Calculated properties

According to optB88-vdW on rev-vdW-DF2 geometries, an ordered monolayer of the alcohol C8H18O (R-OH → RO* + H*, R = octyl, H* on a surface anion) on bare Cu2O(111) (remark: this kind of calculation missed its lab check; a non-stoichiometric surface may be more stable; at one density or more, not every molecule is bonded to the surface; at one density or more, protons moved, so the layer isn't quite the equation's product; at one density or more, includes a rearrangement of the surface) has a packing density with the lower energy per molecule (3.23 vs. 4.84) of 3.23 molecules/nm².